Computed values

Task: estimate the r2SCAN ΔSCF result for the nitrogen-hydrogen pair (N(P)–H(i)) in cubic gallium phosphide (charge -1, atom: P with 4 Ga at 2.33 to 2.41 Å, 2.8 Å from the defect) (remark: such values missed their lab check, which had only other elements; one k-point can split like atoms by about 0.3 eV).
Answer: core-level P 2p binding-energy shift (relative to the perfect crystal) -0.47 eV, initial-state part of the P 2p shift (relative to the perfect crystal) -0.44 eV and final-state (screening) part of the P 2p shift (relative to the perfect crystal) -0.03 eV